| Formula | Case | Theory | Remark | Zn 1s binding energy shift without final-state effects, relative to the Zn average in the defect-free film [eV] | Zn 1s binding energy shift without final-state effects, relative to the same atom in the absence of the defect [eV] |
|---|---|---|---|---|---|
| gallium zinc oxide (amorphous, 1 Ga per 2 Zn) | Zn atom (bonded to 4 O; 2.35 Å from the defect) at an O vacancy with one H 3.9 Å away (charge -1; as H on metal; the missing O was bonded to 4 Zn; the metals nearest to the vacant site are Zn at 1.6 Å, Zn at 1.8 Å, Zn at 1.9 Å, Zn at 2.1 Å and Zn at 2.9 Å) | DFT-r2SCAN | not checked against measurements; a learned potential made the glass; it may ionize in a larger cell; metals trap two of the electrons, and in HSE06 such forms are almost never as stable as charge +1; without the cell's charged background, about 0.2 eV higher per unit of positive charge; with the core hole its sign may differ | -0.12 | -0.12 |
| gallium zinc oxide (amorphous, 1 Ga per 5 Zn) | Zn atom (bonded to 4 O; 2.88 Å from the defect) at interstitial H (charge +1; as a hydroxyl; nearest metals Zn at 2.4 Å, Zn at 2.5 Å, Zn at 2.5 Å, Zn at 2.6 Å and Zn at 2.6 Å) | DFT-r2SCAN | not checked against measurements; a learned potential made the glass; without the cell's charged background, about 0.2 eV higher per unit of positive charge; with the core hole its sign may differ | -0.24 | -0.07 |
| amorphous InGaZnO4 of low density (5.53 g/cm³) | Zn atom (bonded to 4 O; 3.36 Å from the defect) at an O vacancy holding one H (charge -1; as H on metal; the missing O was bonded to 1 Ga and 2 Zn; nearest metals Zn at 1.2 Å, Zn at 1.8 Å, Ga at 1.9 Å, Zn at 3.3 Å and Ga at 3.8 Å) | DFT-r2SCAN | not checked against measurements; a learned potential made the glass; it may ionize in a larger cell; metals trap two of the electrons, and in HSE06 such forms are almost never as stable as charge +1; without the cell's charged background, about 0.2 eV higher per unit of positive charge; with the core hole its sign may differ | -0.02 | -0.28 |
| amorphous In-Ga-Zn oxide (In:Ga:Zn = 1:3:6) | Zn atom (bonded to 3 O and 1 H; to 4 O without the defect; 1.93 Å from the defect) at an O vacancy holding one H (charge -1; as H on metal; the missing O was bonded to 1 Ga and 2 Zn; nearest metals Ga at 1.8 Å, Zn at 1.9 Å, Zn at 2.5 Å, Ga at 2.9 Å and Zn at 3.4 Å) | DFT-r2SCAN | not checked against measurements; a learned potential made the glass; it may ionize in a larger cell; metals trap two of the electrons, and in HSE06 such forms are almost never as stable as charge +1; without the cell's charged background, about 0.2 eV higher per unit of positive charge; with the core hole its sign may differ | 0.84 | 0.90 |
| amorphous In-Zn oxide (In:Zn = 1:5) | Zn atom (bonded to 4 O; 3.82 Å from the defect) at an O vacancy (charge 0; the missing O was bonded to 2 In and 2 Zn; nearest metals In at 1.2 Å, Zn at 2.0 Å, In at 2.5 Å, Zn at 2.7 Å and Zn at 3.6 Å) | DFT-r2SCAN | not checked against measurements; a learned potential made the glass; with the core hole its sign may differ | 0.02 | 0.17 |
| amorphous mixed oxide of indium, gallium and zinc in the atomic proportions 10:1:1 | Zn atom (bonded to 3 O; to 4 O without the defect; 2.74 Å from the defect) at an O vacancy holding one H (charge +1; as H on metal; the missing O was bonded to 3 In and 1 Zn; nearest metals In at 2.2 Å, In at 2.3 Å, Zn at 2.7 Å, In at 2.7 Å and Zn at 3.6 Å) | DFT-r2SCAN | not checked against measurements; a learned potential made the glass; without the cell's charged background, about 0.2 eV higher per unit of positive charge; with the core hole its sign may differ | 0.70 | 0.76 |
| gallium zinc oxide (amorphous, 1 Ga per 1 Zn) | Zn atom (neighbours O at 1.95, 1.95 and 2.04 Å; H at 1.59 Å; nearest metal Zn at 2.98 Å; 1.59 Å from the defect) at interstitial H (charge -1; as H on metal; nearest metals Zn at 1.6 Å, Ga at 2.1 Å, Ga at 2.4 Å, Zn at 3.0 Å and Zn at 3.1 Å) | DFT-r2SCAN | not checked against measurements; a learned potential made the glass; usually not the lowest form at this charge; without the cell's charged background, about 0.2 eV higher per unit of positive charge; with the core hole its sign may differ | 0.01 | 0.23 |
| amorphous In-Zn oxide (In:Zn = 1:3) | Zn atom (bonded to 4 O; 3.16 Å from the defect) at an O vacancy with one H 2.5 Å away (charge -1; as H on metal; the missing O was bonded to 1 In and 3 Zn; the metals nearest to the vacant site are Zn at 1.5 Å, Zn at 1.7 Å, In at 2.1 Å, Zn at 2.1 Å and Zn at 3.1 Å) | DFT-r2SCAN | not checked against measurements; a learned potential made the glass; it may ionize in a larger cell; metals trap two of the electrons, and in HSE06 such forms are almost never as stable as charge +1; without the cell's charged background, about 0.2 eV higher per unit of positive charge; with the core hole its sign may differ | -0.07 | -0.05 |
| gallium zinc oxide (amorphous, 2 Ga per 1 Zn) | Zn atom (bonded to 6 O; 3.82 Å from the defect) at interstitial H (charge -1; as H on metal; nearest metals Ga at 1.7 Å, Zn at 1.8 Å, Ga at 2.2 Å, Zn at 3.0 Å and Ga at 3.1 Å) | DFT-r2SCAN | not checked against measurements; a learned potential made the glass; usually not the lowest form at this charge; without the cell's charged background, about 0.2 eV higher per unit of positive charge; with the core hole its sign may differ | -0.46 | -0.12 |
| amorphous mixed oxide of indium, gallium and zinc in the atomic proportions 5:1:6 | Zn atom (bonded to 4 O; 3.27 Å from the defect) at an O vacancy holding one H (charge +1; as H on metal; the missing O was bonded to 1 In and 2 Zn; nearest metals Zn at 1.9 Å, Zn at 2.0 Å, In at 2.3 Å, Zn at 2.8 Å and Zn at 3.1 Å) | DFT-r2SCAN | not checked against measurements; a learned potential made the glass; includes a lasting rearrangement of the glass; without the cell's charged background, about 0.2 eV higher per unit of positive charge; with the core hole its sign may differ | 0.01 | 0.05 |
| amorphous In-Zn oxide (In:Zn = 2:1) | Zn atom (bonded to 4 O; 3.43 Å from the defect) at interstitial H (charge -1; as H on metal; nearest metals Zn at 1.7 Å, In at 1.9 Å, Zn at 2.8 Å, Zn at 3.0 Å and Zn at 3.4 Å) | DFT-r2SCAN | not checked against measurements; a learned potential made the glass; usually not the lowest form at this charge; includes a lasting rearrangement of the glass; without the cell's charged background, about 0.2 eV higher per unit of positive charge; with the core hole its sign may differ | -0.15 | 0.05 |
| amorphous In-Ga-Zn oxide (In:Ga:Zn = 2:1:3) | Zn atom (bonded to 3 O; to 4 O without the defect; 1.89 Å from the defect) at an O vacancy (charge 0; the missing O was bonded to 3 In and 1 Zn; nearest metals Zn at 1.9 Å, In at 1.9 Å, In at 2.1 Å, In at 2.3 Å and Ga at 3.3 Å) | DFT-r2SCAN | not checked against measurements; a learned potential made the glass; with the core hole its sign may differ | 0.77 | 0.79 |